Computed values

At the LDA level, Ti$_{4}$MoCu$_{3}$ (P4/mmm, No. 123) (remark: doubtful: it includes the strain energy of another functional's geometry) shows a ΔH$_{f}$ of -0.08 eV atom⁻¹.

According to HSE06, HfO$_{2}$ (P4$_{2}$/nmc, No. 137) ((110) biaxial strain, ε = +1.5%) has a computed VBM–CBM gap of 6.37 eV. Measurements on unstrained HfO2 (phase not stated) find a band gap of 5.5 eV.

At the mBEEF level, MgCdSnSeS$_{2}$ (Cm, No. 8) (remark: doubtful: it includes the strain energy of another functional's geometry) shows an enthalpy of mixing ΔH$_{mix}$ from the P3m1 end members MgCdSnS$_{3}$ and MgCdSnSe$_{3}$ of 3.772 meV/atom.

At the PET-OMat-S (machine-learned potential) level, Li2CuRh3S6 (R-3) (remark: doubtful: the cell and its end members may not have kept one structure) shows an enthalpy of mixing ΔH$_{mix}$ from the P$\bar{3}$m1 end members LiRhS$_{2}$ and CuRhS$_{2}$ of 0.745 meV/atom.

At the HSE06 level, YCuRh$_{2}$C (P4/mmm, No. 123) shows an electronic DOS in a window of about ±0.2 eV centered on the Fermi energy of 0.309 states/eV per atom.

At the HSE06 level, ordered Cd$_{0.4}$Zn$_{0.6}$O (Cm, No. 8) ([100] axis strained uniaxially by +1.2%) shows a mean atomic volume of 13.5 A^3/atom.

According to SevenNet-0 (machine-learned potential), ZnCd$_{2}$Al$_{3}$Bi$_{3}$Te$_{3}$ (Cm, No. 8) has a mean atomic volume of 33.9 A^3/atom.

At the PBEsol level, InGa$_{3}$BSb$_{5}$ (R3m, No. 160) shows a mean atomic volume of 27.5 A^3/atom.

At the HSE06 level, CoPt2 (C2/m) shows an electronic DOS in a window of about ±0.4 eV centered on the Fermi energy of 0.412 states/eV per atom, a spin polarization around the Fermi energy of -17.26 % and a highest spin moment of any atom of 2.447 μ_B.

According to r2SCAN+rVV10, Mg$_{3}$NiO$_{4}$ (Pm$\bar{3}$m, No. 221) ([110] axis strained uniaxially by -3%) has a mean atomic volume of 9.0 A^3/atom.

According to r2SCAN, TiAl3-type NbGa$_{3}$ ([001] axis strained uniaxially by +0.8%) (remark: doubtful) has a ρ(300 K) of 25.3 μΩ·cm.

According to AM05, Sn$_{3}$Si$_{4}$C$_{3}$ (R3m, No. 160) has an electronic DOS in a window of about ±0.2 eV centered on the Fermi energy of 0.194 states/eV per atom.